Simulation summary

compound  symmetry  method  remark  bulk over shear modulus  longitudinal sound speed [km/s]  transverse sound speed [km/s]  mean sound speed [km/s]  Debye temperature [K]  minimum lattice thermal conductivity [W/(m K)]
Ca2Co3Ir2B4  Fmmm  r2SCAN  metallic, and in good metals electrons carry most of the heat  1.54  6.14  3.63  4.02  520  1.4